When Ti8O5N3F8 (space group P4/mmm) (wavelength: 555, thickness: 200) is calculated with DFT-PBEsol, the polarised reflectance contrast ΔR at 555 nm is 7 points. We ran DFT-r2SCAN on the (10-1) Ba2RhCd surface (space group P2_1/m) and found that its work function φ is 2.0 eV. We ran DFT-r2SCAN on the (10-12) Ti3SiC2 surface (space group P6_3/mmc) and found that its work function φ is 4.6 eV. Experimentally, Ti3SiC2 (P63/mmc) has a work function of 5.07 eV. When Be4B6O12Se (space group I-43m) is calculated with DFT-r2SCAN, the magnetic moment is 0.0 μB/atom. When the (1-20) Cd2ZnAlSi2As5Se surface (space group P1) is calculated with DFT-r2SCAN, the surface energy γ is 0.6 J m⁻². We ran r2SCAN with independent particles and HSE06's gap on Zn2Ge3Te5 (space group R3m) and found that its difference in optical absorption threshold between polarizations is 0.03 eV, its high-frequency dielectric constant ε_∞ in the independent-particle approximation is 18.98, its theoretical maximum solar cell efficiency for a film 30 nm thick is 23.9 % and its optical absorption coefficient α at 589 nm is 59.86 per μm. We ran r2SCAN+U on Fe2O3 (space group C2/m) and found that its energy of the lowest non-ferromagnetic order relative to the ferromagnetic state is -250 meV per magnetic atom. We ran DFT-r2SCAN on C14H3F4 (space group P-6) and found that its width of the transparency window above the lowest plasmon is 1.20 eV, its energy width of the hyperbolic regime is 1.45 eV, its chroma in the L*a*b* color space is 22, its L* is 24, its CIELAB red–green component is 8 and its b* value is -20. When Pt4Ge3SiTe4 (space group R3) (temperature: 300, bands: hse06, carriers: holes, doping: 19) is calculated with AMSET without the carriers' screening of phonons (r2SCAN's bands fitted to HSE06's, with spin-orbit coupling), the S (AMSET, p = 10¹⁹ cm⁻³, T = 300 K) is 283 uV/K, the p-type PF_max (AMSET, 300 K) is 138.2 μW/(cm K²), the doping-optimised p-type AMSET power factor along the most favourable axis at room temperature is 142.9 μW/(cm K²), the p-type power factor anisotropy at room temperature (AMSET, best-axis peak over worst-axis value at the same doping) is 1.1 and the figure of merit zT at room temperature and optimal hole doping, using an assumed value of κ_l is 1.62. When Li5Sc4TaIr4HgSn5 (space group I-4) is calculated with DFT-r2SCAN, the modulus of rigidity (G) is 65 GPa and the E is 165 GPa. When Hf6N5 (space group C2/m) is calculated with DFT-r2SCAN, the D_calc is 13.66 g cm⁻³, the formation energy with respect to competing phases is 39 meV per atom, the E_coh is 7.39 eV per atom and the D(E_F) is 0.33 per eV per atom. When the (110) NbV2O7 surface (space group Pa-3) is calculated with DFT-r2SCAN, the surface energy γ is 0.8 J m⁻². We ran DFT-r2SCAN on MgZnAsI (space group P-3m1) and found that its modulus of rigidity (G) is 13 GPa and its E is 33 GPa. We ran DFT-PBEsol on BaZnP2Se6 (space group P2_1) and found that its average volume per atom is 28 A^3/atom. We ran DFT-r2SCAN on CaScRuH6 (space group F-43m) and found that its magnetic moment is 0.1 μB/atom. We ran DFT-r2SCAN on VReB2 (space group Amm2) and found that its bulk modulus is 340 GPa. When Na2AgAl4Si2 (space group I4/mmm) (spin-orbit: if heavy) is calculated with DFT-r2SCAN, the ρ_ph(300 K) along the most conductive axis is 15.62 μΩ cm, the electrical resistivity anisotropy ratio (max/min) is 25.82, the electrical resistivity due to phonon scattering at 77 K in the Ziman approximation, using r2SCAN with any correction for spin-orbit interaction is 3.43 μΩ cm, the d ln ρ_e-ph/dT at room temperature (r2SCAN, SOC-corrected where applicable) is 0.376 % per K, the Drude momentum relaxation time of electrons at room temperature in r2SCAN, with any spin-orbit coupling correction included is 18.4 fs and the plasma frequency ω_p (r²SCAN, with any spin-orbit correction) is 3.40 eV. We ran DFT-HSE06 on Pb4Zr3GeO12 (space group R3m) and found that its calculated E_g^SOC is 3.77 eV, its D_calc is 8.29 g cm⁻³ and its formation energy with respect to competing phases is 78 meV per atom. We ran DFT-HSE06 on MnGa2GeN4 (space group Pmn21) and found that its calculated band gap E_g is 2.6 eV. We ran r2SCAN+D4 on GeSe2S8O18F6 (space group P-1) and found that its D_calc is 2.72 g cm⁻³ and its formation energy with respect to competing phases is -5 meV per atom. When ZnAl2Te4 (space group I-4) is calculated with DFT-HSE06, the average volume per atom is 31 A^3/atom. When Y5Sb4Se (space group I4/m) is calculated with DFT-r2SCAN, the calculated band gap E_g is 0.0 eV. When HfNbWO6(AsO4) (space group P2) is calculated with r2SCAN+rVV10, the ΔH_f is -2.5 eV per atom. We ran r2SCANh on CdSnGeP2Cl2 (space group P3m1) and found that its calculated band gap E_g is 1.5 eV.